Compound, Case, Theory, Remark, Result
OH-terminated α-cristobalite SiO2(101) with 4.9 single Si-OH groups per nm², "band of the bend of CH bonded to two C and Ir (the 4th highest in wavenumber of 8 such; one mode per cell) at the reacting site after the step O-H* + Ir(EtCp)(cod) → O-Ir(cod)* + EtCpH (cod = 1,5-cyclooctadiene), 1.6 nm² surface cell", PBEsol, "not checked against measurements; another conformer than in r2SCAN+rVV10; the product may have lower forms; rough, from few k-points", "infrared band strength per cell, summed over the two in-plane axes 16 km/mol"
Mo(110) (clean), "band of the C-H stretch of CH2 bonded to C and three Mo (the higher in wavenumber of 2 such; one mode per cell) at the reacting site after the step Et* → CH2=CH2* + H* (earlier: Et is adsorbed alone), 1.1 nm² surface cell", r2SCAN+rVV10, not checked against measurements; the product may have lower forms, IR band intensity per simulation cell (electric field along the surface normal) 0.0 km/mol
amorphous InGaZnO4 surface with 6.9 OH groups per nm², "band of the rock of CH3 bonded to Al (2 modes per cell) at the reacting site before the step O-AlMe(OiPr)* + H2O → O-Al(OH)(OiPr)* + CH4 (earlier: AlMe2(OiPr) monomer binds at O-H and loses Me as CH4), 1.2 nm² surface cell", r2SCAN+rVV10, "not checked against measurements; one small patch, and a learned potential made the glass", IR band intensity per simulation cell (electric field along the surface normal) 2.9 km/mol
"NH2/NH-terminated β-Si3N4(0001) (6.0 NH2 nm⁻², 6.0 NH nm⁻²)", "band of the bend of NH bonded to two Si (the higher in wavenumber of 2 such; 3 modes per cell) at the reacting site before the step N-H* + HfBr4 → N-HfBr3* + HBr, 1.5 nm² surface cell", r2SCAN+rVV10, not checked against measurements, IR band intensity per simulation cell (electric field along the surface normal) 39 km/mol